1. CeSeF (P63/mmc), on the lattice of CeSF: DFT-r2SCAN density of states within about 0.2 eV of the Fermi level 1.711 states/eV per atom, spin polarisation near the Fermi level 99.73 %, largest spin moment on one atom 0.955 μB
2. Ge2SnSiO8 (Pmmm), +2% uniaxial strain along [001], other dimensions held: BLYP calculated band gap 1.20 eV
3. SnAgSb (P3m1, No. 156): DFT-PBEsol density of states within about 0.2 eV of the Fermi level 0.451 states/eV per atom, mean Fermi velocity 9.732 10⁵ m/s
4. Mn3V3Sb2 (R32, No. 155): MGGAC (remark: doubtful: a missing or small moment may come from starting with too little spin, or none) density of states within about 0.2 eV of the Fermi level 0.857 states/eV per atom
5. Pd2IrLa3Mg3 (P-62m, No. 189): HISS+SOC calculated band gap 0.00 eV
6. SbS3 (P-1, No. 2): r2SCAN+D3(BJ) formation energy -0.14 eV per atom
7. D022 Al3Nb (I4/mmm, No. 139): v2-sregTM density of states within about 0.2 eV of the Fermi level 0.161 states/eV per atom, mean Fermi velocity 2.871 10⁵ m/s
8. Ti2ZrPb3O9 (P4/mmm, No. 123), at 6 GPa: DFT-r2SCAN lattice constant a 3.993 Å, lattice constant c 11.86 Å, density 8.364 g/cm³, mean distance to the nearest neighbour 2.117 Å, shortest distance from Zr to its first shell of neighbours 1.996 Å, longest distance from Zr to its first shell of neighbours 2.108 Å